Calculated properties

crystal	space group	case	functional	length of lattice vector a [angstrom]	c [angstrom]	average distance from the dopant site to its 12 nearest neighbors [angstrom]	atomic volume change ΔΩ/Ω0 [%]
Co5Rh3Ru4	No. 156	Pt at the Co position (Pt_Co) (site 5 of 5), 20% Pt	PBEsol	2.654	24.94	2.707	3.362